Computed values

At the DFT-PBE level, Fe2O3 (R-3c) (+2% [11-20] uniaxial strain) shows an electronic DOS in a window of about ±0.2 eV centered on the Fermi energy of 0.713 states/eV per atom, a spin polarisation near the Fermi level of -97.47 %, a max. atomic spin moment m_s of 0.945 μB, an energy relative to the unstrained structure of 0.285 meV atom⁻¹ and a σ_uniaxial (tensile > 0) of 2.910 GPa. Experimentally, unstrained Fe2O3 (α, R-3c) has an ordered moment of 4.9 μB (for Fe, 4.2 K).
According to DFT-PBEsol, GeSiCSn (R3m) (+2% uniaxial strain along [0001], other dimensions held) has an electronic DOS in a window of about ±0.2 eV centered on the Fermi energy of 0.064 states/eV per atom, an energy relative to the unstrained structure of 4.809 meV atom⁻¹ and a σ_uniaxial (tensile > 0) of 4.176 GPa.
According to WC, Co2PdNi3 (P3m1) (-4.5% isotropic strain within the (0001) plane) has an electronic DOS in a window of about ±0.2 eV centered on the Fermi energy of 1.087 states/eV per atom, a spin polarisation near the Fermi level of -69.05 % and a max. atomic spin moment m_s of 1.733 μB.
At the LDA (VWN) level, PbCdS2 (P4/mmm) (using the SnCdS2 cell parameters) shows an electronic DOS in a window of about ±0.2 eV centered on the Fermi energy of 0.151 states/eV per atom and a Fermi-surface average of v_F of 6.371 10⁵ m/s.
At the WC level, Mo4CoPtNi2 (P4/mmm) (using the Fe4CoPtNi2 cell parameters) shows an electronic DOS in a window of about ±0.2 eV centered on the Fermi energy of 0.808 states/eV per atom.
According to TPSS, Fe3NiB2 (Fmm2) has an electronic DOS in a window of about ±0.2 eV centered on the Fermi energy of 0.515 states/eV per atom, a spin polarisation near the Fermi level of -17.60 % and a max. atomic spin moment m_s of 2.243 μB.
According to DFT-PBEsol, HfTiN (Cmmm) (-1.2% [010] uniaxial strain) has an electronic DOS in a window of about ±0.2 eV centered on the Fermi energy of 0.444 states/eV per atom, an energy relative to the unstrained structure of 2.482 meV atom⁻¹ and a σ_uniaxial (tensile > 0) of -4.905 GPa.
At the DFT-PBEsol level, Bi2RuFeO6 (R3) shows an electronic DOS in a window of about ±0.2 eV centered on the Fermi energy of 0.695 states/eV per atom, a spin polarisation near the Fermi level of 15.09 % and a max. atomic spin moment m_s of 3.599 μB.
At the DFT (LDA) level, Hf2TaC3 (I4/mmm) shows an electronic DOS in a window of about ±0.2 eV centered on the Fermi energy of 0.219 states/eV per atom.
According to RPBE, ordered In0.5Ga0.5Sb (Pmmn) (2 GPa) has an electronic DOS in a window of about ±0.2 eV centered on the Fermi energy of 0.439 states/eV per atom.
At the rev-vdW-DF2 level, ordered CuSn0.5Ge0.5O2 (Cm) shows an electronic DOS in a window of about ±0.2 eV centered on the Fermi energy of 0.335 states/eV per atom.
At the DFT (LDA) level, Ag3In (P-3m1) (-1.2% isotropic strain within the (0001) plane) shows an electronic DOS in a window of about ±0.2 eV centered on the Fermi energy of 0.264 states/eV per atom, an energy relative to the unstrained structure of 3.362 meV atom⁻¹ and an average in-plane normal stress (+ tensile, − compressive) of -2.602 GPa.
According to DFT-PBEsol, Ir2Cu (I4/mmm) (using the Co2Cu cell parameters) has an electronic DOS in a window of about ±0.2 eV centered on the Fermi energy of 1.172 states/eV per atom and a Fermi-surface average of v_F of 4.317 10⁵ m/s.
At the DFT-PBEsol level, ordered RuGe0.5Si0.5 (Pmn2_1) shows an electronic DOS in a window of about ±0.2 eV centered on the Fermi energy of 0.705 states/eV per atom.
According to DFT-PBEsol, NiCuAl2 (P4/mmm) (+2.4% biaxial strain in the (001) plane) has an electronic DOS in a window of about ±0.2 eV centered on the Fermi energy of 0.257 states/eV per atom, a Fermi-surface average of v_F of 8.743 10⁵ m/s and an energy relative to the unstrained structure of 5.781 meV atom⁻¹.
According to WC, FePdCo2 (I4/mmm) (+2.4% biaxial strain in the (001) plane, other dimensions held) has an electronic DOS in a window of about ±0.2 eV centered on the Fermi energy of 1.080 states/eV per atom, a Fermi-surface average of v_F of 3.023 10⁵ m/s, a spin polarisation near the Fermi level of -71.89 % and a max. atomic spin moment m_s of 2.850 μB.